harmonic transition-state theory on rev-vdW-DF2 predicts that the reaction Ru(cyclo[C(CH2CH2)CHCHCHCHCH])(chd)* → Ru(chd)* + cyclo[C(CH2CH2)CHCHCHCHCH]* on Ru(10-15) (chd: 1,3-cyclohexadiene) (remark: this method missed its lab check on barriers; a bond is so stretched that an adsorbate may be little more than its pieces; no saddle, and the path may rise further) has a base-10 logarithm of the forward reaction rate constant in s⁻¹ at 200 °C of 12.1, a base-10 logarithm of the forward reaction rate constant in s⁻¹ at 300 °C of 12.2 and a base-10 logarithm of the forward reaction rate constant in s⁻¹ at 400 °C of 12.2.